monoclinic Fe-Ni compound Fe3Ni2 (space group C2/m, #12) by AM05 (remark: doubtful: it includes the strain energy of another functional's geometry) => formation energy 0.0 eV per atom